Simulation summary

| crystal | symmetry | theory | remark | formation energy from the elements [eV per atom] | expt. |
|---|---|---|---|---|---|
| B2Fe4Nb | Cmmm | DFT-PBEsol | - | -0.40 | - |
| Ag3As2Cs2Rb | R-3m | DFT-r2SCAN | - | -0.42 | - |
| Ba6NPd | C2/m | BEEF-vdW | doubtful: it includes the strain energy of another functional's geometry | -0.31 | - |
| ordered In0.25Al0.375Ga0.375Te0.5S0.5 | Cm | PET-OMAD-S+D3(BJ) (machine-learned potential) | - | -0.43 | - |
| Sb2SeY3 | P-3m1 | DFT-r2SCAN | - | -1.63 | - |
| Lu2MgNi9 | R3m | DFT-r2SCAN | - | -0.34 | - |
| HfPd6Ti2Zr3 | Cmmm | optB88-vdW | - | -0.61 | - |
| BaW3Se3 | P63/m | DFT (LDA) | doubtful: it includes the strain energy of another functional's geometry | -0.65 | - |
| zinc selenide (ZnSe) | R3m | DFT-PBEsol | - | -0.67 | ZnSe (F-43m): formation enthalpy -163 kJ/mol, or -0.8447 eV/atom (298 K) |
| CdCu2SSiTe3 | Pc | DFT-r2SCAN | - | -0.31 | - |
| Pt3SeTe5 | P31m | PET-OMAD-S (machine-learned potential) | - | -0.38 | - |
| O8Zr5 | R-3m | BLYP | doubtful: it includes the strain energy of another functional's geometry | -3.12 | - |